According to DFT-r2SCAN, HfCoNaS3 (space group P2_1/m) has an effective mass of electrons of 1.70 mₑ.

At the DFT-r2SCAN level, Y2ScMgN (space group P4/mmm) shows an Y 4d projected DOS at the Fermi level (states/eV per Y atom) of 0.88, a Sc 3d projected DOS at the Fermi level (states/eV per Sc atom) of 0.73 and a N 2p projected DOS at the Fermi level (states/eV per N atom) of 0.026.

At the r2SCAN+rVV10 level, Rb2SbBr5 (space group I4mm) shows an energy above the ground-state hull of 27 meV atom⁻¹, an atomization energy per atom of 2.83 eV/atom, a calculated density of 3.96 g/cm3 and a ΔHf (incl. SOC) of -1.346 eV/atom.

According to DFT-r2SCAN, Ag2PdF (space group P4/mmm) has a minimum Ag–F interatomic distance of 2.58 angstrom and a Pd–Pd nearest-neighbor distance of 2.83 angstrom.